First-principles data

Task: estimate the LAK result for tetragonal ZnPd<sub>5</sub>P (space group P4/mmm) (r2SCAN structure).
Answer: mean Fermi velocity 7.00 ×10⁵ m/s